Simulation summary

| Formula | Symmetry | Functional | Result |
|---|---|---|---|
| CrTlGeSeS3 | P-1 | DFT-r2SCAN | formation energy from the elements -0.64 eV per atom |
| Ti4MgC2N3 | P3m1 | DFT-r2SCAN | density 4.55 g cm⁻³; formation energy ΔEcp relative to the most competing phases 98 meV per atom; atomisation energy per atom 6.34 eV per atom; density of states at the Fermi energy 0.13 per eV per atom |